MACE-MPA-0 (machine-learned potential) gives NaSbTe2 (space group C2/c) an arithmetic mean of the Voigt and Reuss shear moduli of 9.37 GPa, a VRH Young's modulus of 23.26 GPa, a Poisson's ratio (Voigt–Reuss–Hill average) of 0.242, a v_L (polycrystal) of 2.384 km s⁻¹, a polycrystalline transverse sound velocity of 1.391 km s⁻¹ and a Debye temperature (elastic) of 141.4 K.
PBEsol gives LaNiGa₃ (space group #107) ([001] axis strained uniaxially by -0.75%) a calculated bandgap energy of 0.00 eV.
PBEsol gives LaNiSn₂ (space group #63) (under biaxial strain of -0.8% in the (001) plane) a density of electronic states g(E) within roughly 0.2 eV on either side of the Fermi level of 0.479 states/eV per atom, an energy difference ΔE with respect to the unstrained lattice of 1.397 meV/atom and an avg. in-plane stress (+ = tension) of -1.193 GPa.
PBEsol gives NaSnSb (space group #186) a mean atomic volume of 30.9 Å3/atom.
r2SCAN gives Hf₅TaC₆ (space group #12) a calculated bandgap energy of 0.00 eV.
MEAM (force field) gives Cr₅Mn (space group #65) a mean atomic volume of 12.1 Å3/atom.
PBEsol predicts that NpFe₂Si₂ (space group #139) (ε_biax = +4.5% in the (001) plane, all other strains zero) (remark: without LO-TO splitting) has a highest Γ-point phonon frequency of 376 cm⁻¹.
LDA predicts that NbMoCo (space group #156) has a density of electronic states g(E) within roughly 0.2 eV on either side of the Fermi level of 1.162 states/eV per atom, a mean magnitude of the group velocity on the Fermi surface of 3.512 10⁵ m/s, a DOS spin polarization near E_F of -8.49 % and a maximum spin magnetic moment on a single atom of 0.629 μB.